r²SCAN+rVV10 gives Rb3Ac2PuSe6 [No. 12] an electron effective mass along [010] of 12 mₑ and an effective electron mass at 5° to the a direction of 42 mₑ. r²SCAN + spin-orbit coupling gives LaZrF7 [No. 4] a valence-band spin splitting of 1 meV and a CB spin splitting of 6 meV.